DFT results

orthorhombic AlGaN2 (space group Pmc21, No. 26), [010] axis strained uniaxially by -3% by DFT (PBEsol) => mean atomic volume 11 Å³ per atom
rhombohedral AlGaO3 (space group R-3c, No. 167) by DFT-LDA => mean atomic volume 9 Å³ per atom
orthorhombic MoW3Se8 (space group Imm2, No. 44) by GFN1-xTB (tight binding) => mean atomic volume 19 Å³ per atom
In2PAs (space group R3m) by DFT (PBEsol) => mean atomic volume 27 Å³ per atom
RuCo3GeSi3 (space group R3), -0.75% biaxial strain in the (0001) plane by DFT (PBEsol) => mean atomic volume 11 Å³ per atom
tetragonal NbZrSrKO6 (space group P42/mmc, No. 131) by DFT (r2SCAN) => mean atomic volume 14 Å³ per atom
TiIr3O8 (space group P2/m), +3% uniaxial strain along [001] by DFT-LDA => mean atomic volume 10 Å³ per atom
rhombohedral GaAlNd2O6 (space group R-3, No. 148), (0001) in-plane biaxial strain of +1.5% by SevenNet-l3i5 (machine-learned potential) => mean atomic volume 12 Å³ per atom